Computed values

crystal  symmetry  case  method  remark  result  experimental value
carbonyl sulphide (COS)  R3m  -  r²SCAN+rVV10 and r²SCAN  signs depend on the cell's orientation  piezoelectric constant d15 2.5 pC/N; piezoelectric constant d22 3.7 pC/N; piezoelectric constant d31 1.0 pC/N; piezoelectric constant d33 8.0 pC/N  -
B2BaGeSe6  P1  -  DFT (r2SCAN)  -  wavenumber of the most intense Raman band 217 1/cm; percentage share of the strongest Raman line in the spectrum's area 27; Raman efficiency of the strongest peak 3000 ×10⁻⁹ per cm per sr; Raman efficiency summed over all modes 11000 ×10⁻⁹ per cm per sr; average ion-clamped dielectric constant 6.81  -
Pb8Zn(BO3)6  R-3  at 300 K  DFT (r2SCAN)  -  wavenumber below which vibrational modes carry 50% of the heat current 24 1/cm; wavenumber below which vibrational modes carry 90% of the heat current 191 1/cm  -
B-Nb2O5  C2/c  at 300 K  DFT (r2SCAN)  -  κ_L along a 6.7 W/(m K); lattice contribution to the b-axis thermal conductivity 7.3 W/(m K); κ_lat (c axis) 7.7 W/(m K)  Nb2O5 (amorphous): thermal conductivity 1 W/(m K) (film, 298 K, before heating, picosecond thermoreflectance)